Calculated properties

crystal, case, functional, remark, "ε(+2/+1) − E_VBM, GaN [eV]", "ε(+1/0) − E_VBM, GaN [eV]"
N vacancy with added F near the interface of Al2O3 on GaN(0001), "1.5 Å into the GaN from interface 1, the Ga face, (0001), of GaN against Al2O3", DFT (r2SCAN), one site in one model; a metastable level in HSE06; the same calculation in HSE06 missed its lab check, 1.98, 1.25